Simulation summary

When Sr2NiZn6 (space group P-3m1) is calculated with r²SCAN, the reflectance (450 nm) is 67 %, the reflectance (550 nm) is 67 %, the reflectance (633 nm) is 71 % and the reflectance (650 nm) is 71 %.
We ran r²SCAN on Ni2P3Sr3 (space group Cmcm, orthorhombic) and found that its reflectance (450 nm) is 34 %, its reflectance (550 nm) is 38 %, its reflectance (633 nm) is 39 % and its reflectance (650 nm) is 40 %.
We ran r²SCAN on BCaNi4 (space group P6/mmm, hexagonal) and found that its reflectance (450 nm) is 54 %, its reflectance (550 nm) is 56 %, its reflectance (633 nm) is 58 % and its reflectance (650 nm) is 59 %.
We ran r²SCAN on AsMgRh (space group P4/nmm, tetragonal) and found that its reflectance (450 nm) is 36 %, its reflectance (550 nm) is 32 %, its reflectance (633 nm) is 39 % and its reflectance (650 nm) is 40 %.
We ran r²SCAN on MgRh5 (space group Cmmm, orthorhombic) and found that its reflectance (450 nm) is 74 %, its reflectance (550 nm) is 75 %, its reflectance (633 nm) is 74 % and its reflectance (650 nm) is 75 %.
We ran r²SCAN on Ba2InSn2 (space group C2/m, monoclinic) and found that its reflectance (450 nm) is 54 %, its reflectance (550 nm) is 52 %, its reflectance (633 nm) is 49 % and its reflectance (650 nm) is 49 %.
We ran r²SCAN on Cu11GaLa (space group C2/m, monoclinic) and found that its reflectance (450 nm) is 55 %, its reflectance (550 nm) is 60 %, its reflectance (633 nm) is 71 % and its reflectance (650 nm) is 71 %.
We ran r²SCAN on Mg3In4Ga (space group I4/mmm) and found that its reflectance (450 nm) is 87 %, its reflectance (550 nm) is 88 %, its reflectance (633 nm) is 87 % and its reflectance (650 nm) is 87 %.
When Pd5Ti3 (space group Ibam, orthorhombic) is calculated with r²SCAN, the reflectance (450 nm) is 51 %, the reflectance (550 nm) is 53 %, the reflectance (633 nm) is 51 % and the reflectance (650 nm) is 51 %.
We ran r2SCAN+rVV10 on Cu2ZrTe3 (space group P21/m) and found that its reflectance (450 nm) is 39 %, its reflectance (550 nm) is 39 %, its reflectance (633 nm) is 38 % and its reflectance (650 nm) is 37 %.
When CuGaIrMg (space group F-43m, cubic) is calculated with r²SCAN, the reflectance (450 nm) is 41 %, the reflectance (550 nm) is 50 %, the reflectance (633 nm) is 66 % and the reflectance (650 nm) is 67 %.
We ran r²SCAN on Ti2Rh9Cu (space group P4/mmm) and found that its reflectance (450 nm) is 67 %, its reflectance (550 nm) is 67 %, its reflectance (633 nm) is 70 % and its reflectance (650 nm) is 71 %.